First-principles data

Formula; Symmetry; Case; Theory; Remark; Enthalpy of formation [eV per atom]
CoPtNi; P3m1, No. 156; -; PET-OMat-S (machine-learned potential); -; 0.00
Cs3TaO8; I-42m; -; MACE-MPA-0 (machine-learned potential); -; -1.62
In₄SbP₃; P4̄3m, No. 215; -; PBE+D3; -; -0.17
Ge4SSeTe2; P21/m; sheet, 1 layer; LDA; doubtful: it includes the strain energy of another functional's geometry; -0.09
Hf₂ZrSe₃Te₃; P3m1, No. 156; -; rev-vdW-DF2; doubtful: it includes the strain energy of another functional's geometry; -1.11
WTiNb₂O₈; Pm, No. 6; -; PBEsol; -; -2.59
TiMo; Cmmm, No. 65; -; r2SCAN+SOC; -; -0.07
ScGaAl₂O₆; R3, No. 146; -; RPBE; doubtful: it includes the strain energy of another functional's geometry; -2.59